Simulation summary

cadmium zinc selenide Cd3ZnSe4 (P-43m), Cd interstitial, under the most favorable growth conditions for the defect by r²SCAN+rVV10 with HSE06 band edges (remark: further charges may be stable) → formation energy for EF in the middle of the band gap 0.57 eV
tetragonal strontium magnesium molybdate, Nb incorporated on the Mo sublattice, under the most favorable growth conditions for the defect by r²SCAN with HSE06 band edges → formation energy for EF in the middle of the band gap 0.46 eV
monoclinic rubidium tantalate, Hf incorporated on the Ta sublattice, 4h site at (0, 0.19, 0.5), under the most favorable growth conditions for the defect by r²SCAN with HSE06 band edges → formation energy for EF in the middle of the band gap 0.07 eV
Tb3Cu3Sb4 (I-43d), Gd on Tb's site, in the growth that favours it most by r²SCAN with HSE06 band edges → formation energy for EF in the middle of the band gap -0.01 eV
lead uranate (Pbcm), Nb incorporated on the U sublattice, under the most favorable growth conditions for the defect by r²SCAN with HSE06 band edges → formation energy for EF in the middle of the band gap 0.62 eV
ZnAl2GeN4 (I-42m), Al antisite on the Ge site, μi fixed by the host's decomposition phases by r²SCAN with HSE06 band edges → formation energy for EF in the middle of the band gap 1.09 eV
magnesium orthovanadate (R-3m), Ni incorporated on the Mg sublattice, under the most favorable growth conditions for the defect by r²SCAN with HSE06 band edges → formation energy for EF in the middle of the band gap 0.08 eV
Ruddlesden-Popper Ba2ZrO4 (I4/mmm), Nb on Zr's site, in the growth that favours it most by r²SCAN with HSE06 band edges (remark: further charges may be stable) → formation energy for EF in the middle of the band gap -1.53 eV